Calculated properties

Q: What does r2SCAN, for the best-conducting or the mean polarisation give for MgIr3Si7 (R-3c) (remark: above a zero of ε1 at 0.79 eV that is too damped to count)?
A: The lowest plasmon energy for the most conductive or the average polarisation is 21.59 eV.